Computed values

With sX-LDA, we obtain for ordered MgS<sub>0.2</sub>Se<sub>0.8</sub>(010) surface (Immm) (10.8 Å film) a theoretical smallest direct gap of 2.659 eV.
Calculations on VP<sub>4</sub> (C2/c) with mBEEF (remark: doubtful: it includes the strain energy of another functional's geometry) yield a formation enthalpy of -0.33 eV atom⁻¹.
Calculations on the Sn<sub>Zn</sub> defect in kesterite ZnCu<sub>2</sub>GeS<sub>4</sub> (I-4) (1 in 5) with MACE-MPA-0 (machine-learned potential) yield a ΔE<sub>sub</sub> of 1.81 eV.
With PBEsol, we obtain for Zr3Ni4Si2 (P-62m) a V/N of 14.5 Å^3/atom.
Calculations on the N<sub>S</sub> defect (site 2 of 3) in a sheet of ordered SnS<sub>1.2</sub>Se<sub>0.8</sub> (1 in 12) with r²SCAN+rVV10 (remark: doubtful) yield a valence band maximum below the vacuum level of 6.43 eV.
With PBEsol, we obtain for Bi<sub>4</sub>P<sub>4</sub>TeS<sub>3</sub> (Pm) a density of electronic states g(E) within roughly 0.4 eV on either side of the Fermi level of 0.145 states/eV per atom and a formation energy referenced to the Pnma phases of BiPTe and BiPS of 19.41 meV per atom.
With PET-MAD-S 1.6 (machine-learned potential), we obtain for HfTiNbPd (P4mm) an arithmetic mean of the Voigt and Reuss shear moduli of 40.09 GPa, an aggregate Young's modulus Y (VRH) of 109.1 GPa, an elastic stiffness c11 of 166.9 GPa, an elastic stiffness c12 of 130.8 GPa, an elastic stiffness c13 of 106.2 GPa and an elastic stiffness c33 of 163.3 GPa.
Calculations on HfZr3Pd4Ge4 (Pm) with PBEsol yield a transverse wave speed c<sub>T</sub> in a polycrystalline solid of 2.970 km/s and a θ<sub>D</sub> from the mean sound velocity of 385.9 K.
With PBEsol, we obtain for Pt<sub>2</sub>Ca<sub>2</sub>SiGe (P2<sub>1</sub>) a bulk modulus B of 85 GPa.
With PBEsol, we obtain for the neutral V<sub>Sc</sub> defect in Ti<sub>3</sub>ScAs<sub>2</sub> (I4mm) (30-atom cell, from the pure elements) a formation energy E<sub>f</sub> of 3.50 eV.
Calculations on the Ag<sub>Ni</sub> defect (site 1 of 4) in Ni<sub>7</sub>Fe (P-6m2) (3.57% Ag) with PBEsol yield a highest spin magnetic moment among all atomic sites of 2.423 Bohr magnetons.
Calculations on the neutral H<sub>i</sub> defect in PdF<sub>5</sub> (C2/c) (36-atom cell) with rev-vdW-DF2 yield a density of electronic states g(E) within roughly 0.4 eV on either side of the Fermi level of 0.799 states/eV per atom.
Calculations on the Cl<sub>Se</sub> defect (site 1 of 3) in YBaBSe<sub>4</sub> (P2<sub>1</sub>/m) (1 in 16) with PET-OMat-S (machine-learned potential) yield a ΔE<sub>sub</sub> of -0.60 eV.
With HSE12s, we obtain for the (010) surface of HfPdSi (P21/m) (5.8 Å film) (remark: doubtful: it includes the strain energy of another functional's geometry) a specific surface energy of 2.38 J/m².
Calculations on AlAg(001) surface (Fd-3m) (10.0 Å film) with HSE06 (remark: doubtful) yield a density of electronic states g(E) within roughly 0.2 eV on either side of the Fermi level of 0.338 states/eV per atom.
With optB88-vdW, we obtain for a (110)-oriented film of Ag<sub>5</sub>La<sub>4</sub>Sr (about 8 Å thick) a density of electronic states g(E) within roughly 0.2 eV on either side of the Fermi level of 1.124 states/eV per atom.
Calculations on TaHfSe<sub>4</sub> (P-1) with mBEEF yield a theoretical energy band gap of 0.00 eV.
Calculations on Be substituting for Al (next to 1 As and 3 P) in In2Al3P2As3 (Cm) (1 in 15) with LDA yield a theoretical maximum gap around the Fermi energy of 1.079 eV and a theoretical occupied-unoccupied gap of 0.000 eV.
Calculations on the Cl<sub>Te</sub> defect in Cd<sub>3</sub>MgSe<sub>2</sub>Te<sub>2</sub> (Cmm2) (1 in 8) with r2SCAN yield a lattice constant a of 8.871 Å, a unit-cell parameter b of 8.934 Å, a cell parameter along the c axis of 6.339 Å, an average nearest-neighbor distance at the 4-coordinate dopant site of 2.822 Å and a change in average atomic volume of 0.012 %.
With r²SCAN+D4, we obtain for the neutral V<sub>B</sub> defect (site 1 of 2) in Al<sub>2</sub>InB<sub>2</sub>As<sub>5</sub> (P1) (30-atom cell, from the pure elements) (remark: doubtful) a formation energy E<sub>f</sub> of 1.56 eV.
With r2SCAN, we obtain for the B<sub>C</sub> defect (site 4 of 6) in V<sub>3</sub>NbTa<sub>4</sub>C<sub>8</sub> (Pmm2) (1 in 16) a ΔE<sub>sub</sub> of 0.28 eV.
With HISS+SOC, we obtain for AlGaNSb(010) surface (Cc) (11.2 Å film) a theoretical smallest direct gap of 1.628 eV.
Calculations on MoV<sub>5</sub>(100) surface (Cmmm) (6.3 Å film) with r2SCAN yield a work function of 4.85 eV.
With HISS, we obtain for monoclinic NbEuO<sub>4</sub> a highest spin magnetic moment among all atomic sites of 5.953 Bohr magnetons.